{"compound": "HfTe₅", "space_group": "No. 63", "system": "free-standing 2D crystal, 1-layer-thick film", "method": "DFT (PBEsol)", "E_vac − E_F [eV]": 4.28}
{"compound": "W₄MoS₁₀", "space_group": "No. 8", "method": "HSE06+D3(BJ)-ATM", "computed direct band gap [eV]": 2.110}
{"compound": "CsCl", "space_group": "No. 221", "method": "HSE06@PBE", "computed energy band gap [eV]": 6.53, "measured": "band gap 8.2 eV"}
{"compound": "TiSn₂S₃Se₃", "space_group": "No. 156", "system": "V_Se⁰ (site 1 of 3), 36-atom supercell, referenced to the pure elements", "method": "DFT-LDA", "remark": "doubtful: it includes the strain energy of another functional's geometry", "ΔE_f [eV]": 1.22}
{"compound": "TiGeSb", "space_group": "No. 129", "system": "(1 0 0) slab, slab thickness = 7.4 Å", "method": "DFT-LDA", "near-Fermi-level density of states (DOS, window half-width ≈ 0.2 eV) [states/eV per atom]": 0.753}
{"compound": "Ge₂PBr", "system": "free-standing 2D crystal", "method": "r2SCAN meta-GGA", "EA [eV]": 4.30}
{"compound": "PtCu3", "space_group": "Pm-3m", "method": "PET-OMat-S (machine-learned potential)", "atomic volume [A^3/atom]": 12.8}
{"compound": "TiCo₂Be", "space_group": "No. 225", "system": "(1 1 0) slab, slab thickness = 3.9 Å", "method": "DFT (PBE)", "γ_surf [J/m2]": 2.29}
{"compound": "MoNi", "space_group": "No. 123", "system": "(1 0 1) slab, slab thickness = 6.4 Å", "method": "DFT (PBEsol)", "E_vac − E_F [eV]": 5.03}
{"compound": "GePb₂SiC₃Sn", "space_group": "No. 1", "method": "PET-OMAD-S (machine-learned potential)", "bulk modulus B [GPa]": 96}
{"compound": "trigonal Te", "space_group": "No. 152", "system": "(0001) slab, slab thickness = 8.0 Å", "method": "PBEsol+D3", "computed energy band gap [eV]": 0.00, "measured": "bulk Te (hexagonal, P3121): band gap 0.33 eV"}
{"compound": "InGaAlP₃", "space_group": "No. 156", "system": "(11-20) slab, slab thickness = 4.0 Å", "method": "DFT-LDA", "ionization energy [eV]": 5.81}
{"compound": "InAlO3", "space_group": "R32", "system": "neutral In vacancy, 40-atom cell, from the pure elements", "method": "DFT (PBE)", "ΔE_f [eV]": 6.73}
{"compound": "YLuS₃", "space_group": "No. 155", "method": "MACE-MPA-0 (machine-learned potential)", "second-order elastic constant C44 [GPa]": 33.28, "max. Γ phonon freq. (computed cell) [cm-1]": 317.7, "VRH Poisson's ratio": 0.328, "v_L (polycrystal) [km s⁻¹]": 4.664, "transverse sound velocity v_t of the polycrystalline aggregate [km s⁻¹]": 2.360, "Θ_D (elastic) [K]": 270.7}
{"compound": "tetragonal WSi₂", "space_group": "No. 139", "system": "(0 0 1) slab, slab thickness = 11.8 Å", "method": "DFT (PBE)", "E_vac − E_F [eV]": 4.50, "measured": "WSi2 (I4/mmm): work function 4.7 eV (300 K)"}
{"compound": "Mg₂AgZn", "space_group": "No. 225", "system": "Mg_Zn⁰, simulation box of 32 atoms", "method": "DFT (PBE)", "near-Fermi-level density of states (DOS, window half-width ≈ 0.4 eV) [states/eV per atom]": 0.283}